DFT results

Formula & System & Theory & Remark & Harmonic wavenumber [cm-1] \\
\hline
clean Si(001)-2×1 & band of the twist of SiH2 bonded to Ge and Si (mixed with the rock of SiH3 bonded to Si; one mode per cell) at the reacting site after the step Si2H6(g) → Si2H5* + H* (at neighbouring atoms of two dimers in one row (bare Si and bare Ge)), 2.4 nm² cell & rev-vdW-DF2 & the product may have lower forms & 643 \\